Computed values

formula & system & method & remark & mean ICOHP of the intact back bonds to S before the modification (surface Mo bonded to 2 O of the added atoms) [eV] & mean ICOHP of the intact back bonds to S after the modification (surface Mo bonded to 2 O of the added atoms) [eV] \\
\hline
O-substituted monolayer MoS₂ with 8.6 S atoms per nm² replaced & surface unit cell of 1.40 nm² & r2SCAN+rVV10 & from a provisional projection & -3.46 & -3.42 \\